Simulation summary

According to DFT (r2SCAN), As4SiS8 (space group F-43m) (at 2 GPa) (remark: without LO-TO splitting) has an ω_max(Γ) of 487 cm^-1. At the hybrid DFT (HSE06) level, ZrMoN (space group P4/nmm, #129) (remark: without LO-TO splitting) shows an ω_max(Γ) of 573 cm^-1. According to hybrid DFT (HSE06), MgZrN2 (space group Pnma, #62) has a calculated band gap of 2.4 eV. At the hybrid DFT (HSE06) level, Hg2SeTe (space group R3m, #160) shows a mean atomic volume of 32 Å3/atom.